Computed values

amorphous In-Zn oxide (In:Zn = 1:3), Zn atom (bonded to 3 O; 3.85 Å from the defect) at interstitial H (charge -1; as H on metal; nearest metals Zn at 1.6 Å, In at 1.9 Å, Zn at 2.4 Å, Zn at 3.1 Å and Zn at 3.4 Å) by LAK on r2SCAN geometries (remark: such values missed their lab check; a learned potential made the glass; usually not the lowest form at this charge) → quadrupole coupling C_Q of ⁶⁷Zn 45.1 MHz
Ga-Zn-O in the amorphous phase (Ga:Zn at. ratio 1:5), Zn atom (bonded to 4 O; 3.52 Å from the defect) at an O vacancy (charge +2; the missing O was bonded to 2 Ga and 1 Zn; nearest metals Ga at 1.9 Å, Zn at 2.2 Å, Zn at 3.3 Å, Zn at 3.5 Å and Zn at 3.5 Å) by r2SCAN (remark: such values missed their lab check; a learned potential made the glass; includes a lasting rearrangement of the glass) → quadrupole coupling C_Q of ⁶⁷Zn -6.4 MHz, field-gradient asymmetry η 0.81
In-Zn-O in the amorphous phase (In:Zn at. ratio 1:5), Zn atom (bonded to 4 O; 3.78 Å from the defect) at interstitial H (charge -1; as a hydroxyl; nearest metals Zn at 2.3 Å, Zn at 2.5 Å, Zn at 2.5 Å, Zn at 2.5 Å and In at 2.8 Å) by HSE06 on r2SCAN geometries (remark: such values missed their lab check; a learned potential made the glass; it may ionize in a larger cell; metals trap two of the electrons, and in HSE06 such forms are almost never as stable as charge +1; includes a lasting rearrangement of the glass) → quadrupole coupling C_Q of ⁶⁷Zn 11.6 MHz
amorphous Ga-Zn oxide (Ga:Zn = 1:2), Zn atom (bonded to 4 O; to 5 O without the defect; 3.76 Å from the defect) at an O vacancy holding one H (charge -1; as H on metal; the missing O was bonded to 1 Ga and 3 Zn; nearest metals Zn at 1.3 Å, Ga at 1.7 Å, Zn at 2.0 Å, Zn at 2.1 Å and Zn at 3.2 Å) by r2SCAN (remark: such values missed their lab check; a learned potential made the glass; it may ionize in a larger cell; metals trap two of the electrons, and in HSE06 such forms are almost never as stable as charge +1) → quadrupole coupling C_Q of ⁶⁷Zn -33.1 MHz, field-gradient asymmetry η 0.50
Ga-Zn-O in the amorphous phase (Ga:Zn at. ratio 1:1), Zn atom (bonded to 5 O; 2.56 Å from the defect) at interstitial H (charge +1; as a hydroxyl; nearest metals Ga at 2.4 Å, Zn at 2.6 Å, Zn at 2.6 Å, Ga at 2.6 Å and Zn at 2.7 Å) by HSE06 on r2SCAN geometries (remark: such values missed their lab check; a learned potential made the glass) → quadrupole coupling C_Q of ⁶⁷Zn -38.2 MHz
In-Zn-O in the amorphous phase (In:Zn at. ratio 1:2), Zn atom (bonded to 4 O at 1.92 to 2.09 Å), sample 6, generated by quenching, no defect introduced by r2SCAN with semicore states (remark: such values missed their lab check; a learned potential made the glass) → quadrupole coupling C_Q of ⁶⁷Zn -23.6 MHz
a-InGaZnO (In:Ga:Zn = 2:1:3), Zn atom (bonded to 4 O at 1.92 to 2.08 Å), sample 4, generated by quenching, no defect introduced by LAK on r2SCAN geometries (remark: such values missed their lab check; a learned potential made the glass) → quadrupole coupling C_Q of ⁶⁷Zn 20.8 MHz
amorphous In-Zn oxide (In:Zn = 2:1), Zn atom (bonded to 4 O; 2.47 Å from the defect) at interstitial H (charge -1; as a hydroxyl; nearest metals Zn at 2.5 Å, Zn at 2.6 Å, Zn at 2.6 Å, In at 2.7 Å and In at 2.8 Å) by r2SCAN (remark: such values missed their lab check; a learned potential made the glass; it may ionize in a larger cell; metals trap two of the electrons, and in HSE06 such forms are almost never as stable as charge +1) → quadrupole coupling C_Q of ⁶⁷Zn 38.0 MHz, field-gradient asymmetry η 0.83
a-InGaZnO (In:Ga:Zn = 1:3:6), Zn atom (bonded to 4 O; 3.61 Å from the defect) at an O vacancy holding one H (charge -1; as H on metal; the missing O was bonded to 1 Ga and 3 Zn; nearest metals Ga at 1.8 Å, Zn at 2.0 Å, Zn at 2.0 Å, Zn at 2.6 Å and In at 3.3 Å) by r2SCAN (remark: such values missed their lab check; a learned potential made the glass; it may ionize in a larger cell; metals trap two of the electrons, and in HSE06 such forms are almost never as stable as charge +1) → quadrupole coupling C_Q of ⁶⁷Zn 22.3 MHz, field-gradient asymmetry η 0.23